DFT results

Formula; System; Functional; Remark; Critical defect density n_c for a 10% loss of lattice thermal conductivity (LTC) at 300 K [cm^-3]
beta-Ga2O3; Pd_Ga defect, direction-averaged, octahedral Ga position, defect charge +1, carrier scattering of phonons omitted; PBEsol (partly with r2SCAN force constants) + T-matrix and Boltzmann transport; "the same calculation in r2SCAN missed its lab check on dopants that give free carriers; the defect's scattering is probably a little low"; 2e+20